DFT results

BaHg3ZnTe5 in P212121; r2SCAN+rVV10; V/N 33.5 A^3/atom
AgPtO3 in C2/m, #12; r2SCAN (remark: the magnetic order is undecided); maximum local moment m_max 0.27 Bohr magnetons; net magnetization 0.00 T; magnitude of the spin polarisation of the Fermi-level density of states 0.00 %; lowest energy among non-FM spin configurations, referenced to FM -0.6 meV per magnetic atom
Zr5TaC6 in P-3m1, #164, (01-14) facet; RPBE; RPBE ΔE_ads(*H) -0.47 eV
AgCuZnSiTe4 in I-4, #82, H at an interstitial site; r2SCAN, against HSE06's band edges; donor energy level below the bottom of the conduction band 0.84 eV; acceptor charge transition level referenced to the VBM 0.47 eV; deepest defect level measured from the nearest band edge 0.47 eV; formation energy of H_i⁺ at the VBM 1.29 eV
Ta3NbC in C2/m, #12; r2SCAN; V/N 15.6 A^3/atom
Mg4PtF12 in P2_12_12, #18; r2SCAN; net magnetization 0.00 Bohr magnetons per atom
CsNa2SrPd6B2 in P6/mmm, #191; r2SCAN; modulus of elasticity in shear 26 GPa; Young's modulus (Y) 69 GPa
LiSiB in P6_3mc, #186; HSE06; computed E_gap 1.30 eV
La2CuRhO6 in P2_1/c, #14; r2SCAN; mass density 7.34 g/cm3; decomposition energy (negative if stable) 0 meV atom⁻¹; energy of cohesion 5.75 eV per atom
GeTe in Pca21; HSE06; computed E_gap 0.59 eV [lab value: GeTe (R3m): optical gap 0.8 eV (crystalline, approximate absorption edge, probably Burstein-shifted above the true gap)]
CsTlTe2 in C2/c; r2SCAN+rVV10; net magnetization 0.00 Bohr magnetons per atom
Ba3Al3As5 in R-3c, #167; r2SCAN+rVV10; mass density 4.50 g/cm3; decomposition energy (negative if stable) -8 meV atom⁻¹; energy of cohesion 4.11 eV per atom [lab value: density 4.499 g/cm³ (rhombohedral, 200 K, from X-ray cell)]